Calculated properties

With r2SCAN, we obtain for the Li(Ga)–Li(i) pair in hexagonal GaN (charge -1, Cs symmetry, atom: the defect's Li with the longer distance to its nearest N, with 5 N, 1 Li and 4 Ga as neighbours) (remark: further local modes may be missing) a single-atom spring constant k_max along the stiffest direction with all other atoms clamped of 8.99 eV/Å², a second-largest eigenvalue of the single-atom Hessian (all other atoms frozen) of 5.24 eV/Å² and a smallest eigenvalue of the on-site force-constant matrix with all other atoms held fixed of 3.66 eV/Å².